Simulation summary

An Y substitutional on Al in luzonite Ga0.75Al0.25As (P-43m) (atomically ordered alloy, each species in equilibrium with its pure elemental phase) was studied in rev-vdW-DF2 with HSE06 band edges (remark: not checked against measurements), where its defect formation enthalpy with the Fermi energy at midgap equals 0.31 eV and its preferred defect charge q with the electron chemical potential at mid-gap equals 0.00 e.
An ordered monolayer of the thiol C8H18S (R-SH → RS* + ½ H2, R = octyl) on pristine RuAl(110) (molecules packed at 3.99 per nm², 1 to a cell) was studied in rev-vdW-DF2 (remark: r2SCAN+rVV10's magnetism here may be an artefact), where its N_gauche in the tails equals 0 per cell, its average number of bonds to the surface equals 2 per molecule and its average length of the bonds between the molecule's sulfur and surface ruthenium equals 2.33 Å.